{"compound": "K2TaNbO6", "space_group": "P4/mmm", "method": "r2SCAN+D3(BJ)-ATM", "cell volume per atom [Å³/atom]": 13}
{"compound": "InCuO", "space_group": "Cmme", "method": "PBE", "cell volume per atom [Å³/atom]": 19}
{"compound": "WTaS2Se2", "space_group": "P-6m2", "method": "optB88-vdW", "DOS within ~0.2 eV of E_F [states/eV per atom]": 0.437}
{"compound": "PtAg", "space_group": "P6_3/mmc", "system": "same cell size and shape as CoAg", "method": "PBEsol", "remark": "doubtful", "DOS within ~0.2 eV of E_F [states/eV per atom]": 0.344}
{"compound": "RbGeBrI2", "space_group": "Cm", "method": "MACE-MPA-0 (machine-learned potential)", "cell volume per atom [Å³/atom]": 44}
{"compound": "tetragonal BaO2", "space_group": "I4/mmm", "method": "PBEsol", "unit-cell edge length a [Å]": 3.773, "mass per unit volume [g cm⁻³]": 5.849, "mean nearest-neighbour (NN) spacing [Å]": 1.865, "shortest O–X distance (X in the first shell) [Å]": 1.478, "d_max from O to its first coordination shell [Å]": 1.478, "expt.": "a = 3.816, c = 6.851 Å (C11, tetragonal), density = 5.43 g/cm³ (tetragonal)"}
{"compound": "Zr2Mo2Se3Te5", "space_group": "P3m1", "method": "rev-vdW-DF2", "DOS within ~0.4 eV of E_F [states/eV per atom]": 0.455}
{"compound": "KTlF4", "space_group": "I4/mcm", "method": "PBE", "remark": "doubtful", "mean nearest-neighbour (NN) spacing [Å]": 2.264, "mean distance d_avg of the 4 nearest atoms from the Tl site [Å]": 2.177}
{"compound": "BiPd", "space_group": "Pm-3m", "method": "revPBE", "DOS within ~0.2 eV of E_F [states/eV per atom]": 0.395, "mean magnitude of the group velocity on the Fermi surface [10⁵ m/s]": 10.19}
{"compound": "MoTe2", "system": "sheet, -1.6% uniaxial strain in its plane, at right angles to a shortest lattice vector", "method": "LDA", "lowest ω_opt(Γ) (< 0 if imaginary) [cm⁻¹]": 120.0}
{"compound": "Ru2Co3Si10", "space_group": "I4/mmm", "method": "PET-OMat-S (machine-learned potential)", "Hill shear modulus [GPa]": 57.71, "VRH Young's modulus [GPa]": 155.1, "stiffness matrix element C11 [GPa]": 219.7, "stiffness matrix element C12 [GPa]": 118.5, "stiffness matrix element C13 [GPa]": 148.0, "stiffness matrix element C33 [GPa]": 225.2}
{"compound": "RuTa2NbO8", "space_group": "Cmmm", "method": "PBE", "ΔH_f [eV/atom]": -2.3}